Calculated properties

[optB88-vdW//rev-vdW-DF2] reaction RhCl(CO)2* + Si* → Rh(CO)2* + SiCl* on the Rh(100) surface (remark: this method puts whole depositions too far uphill): reaction energy at infinite separation of the adsorbed species = -0.28 eV